Simulation summary

G0W0 from r²SCAN run on ordered Mg0.25Zn0.75Se (I-42m), start: r²SCAN finished: least direct gap by G0W0 from r2SCAN = 3.07 eV, excess of the least direct gap over the band gap by G0W0 from r2SCAN = 0.00 eV
r2SCAN run on Mg2ZnBN3 (P6_3/mmc) finished: shear modulus = 45 GPa, Young's modulus = 119 GPa
LDA run on Zr5O2N (C2/c) finished: energy of formation = -2.08 eV per atom
r2SCAN run on RbLiCeO3 (Cmcm) finished: volume = 16.4 Å³ per atom
r2SCAN run on KCdAsO4(100) (Pnma) finished: surface energy = 0.61 J/m²
G0W0 with spin-orbit coupling run on PbCl2-type BaBrCl (Pnma) finished: calculated band gap = 7.43 eV
r2SCAN run on Ca7AuNb8F48 (P-1) finished: energy of formation = -3.49 eV per atom
a learned potential, harmonic, on a structure that the potential relaxed and DFT didn't run on MgCuSn (F-43m) finished: lowest optical phonon at Γ (negative if imaginary) by a learned potential = 163 cm⁻¹, highest phonon at Γ without the LO shift by a learned potential = 225 cm⁻¹, lowest phonon among the waves that double the cell (negative if imaginary) by a learned potential = 75 cm⁻¹, most imaginary phonon (negative, or 0 if there is none) by a learned potential = 0 cm⁻¹, top of the phonon spectrum by a learned potential = 240 cm⁻¹, mean phonon frequency by a learned potential = 155 cm⁻¹
G0W0 with spin-orbit coupling run on wolframite-type InVO4 finished: calculated band gap = 2.99 eV
a search for surface states (r²SCAN) run on Ag2HgSnSe2S2 (Pc) (remark: a narrow gap among heavy atoms, without spin-orbit coupling) finished: calculated part of the gap that surface states fill = 0.00 eV, calculated reach of filled surface states into the gap = 0.00 eV, calculated reach of empty surface states into the gap = 0.00 eV
r2SCAN run on SrRhPtSn2(001) (P4/nmm) finished: surface energy = 1.04 J/m²
r²SCAN+rVV10 run on AgMg2InS4 (Cm) finished: volume = 23.2 Å³ per atom
derived from HSE06, and from the study of doping limits (r²SCAN, against HSE06's band edges) run on Tm2MgTiO6 (P2_1/c) finished: span between the two doping limits = 2.73 eV
r²SCAN+rVV10 run on Ba2Pt (R-3m) finished: energy of formation = -0.67 eV per atom
HSE06+D3 run on Cu2HgGeTe2Se2 (C2) finished: volume = 24.7 Å³ per atom
r2SCAN run on HfAl (Fm-3m) finished: volume = 20.9 Å³ per atom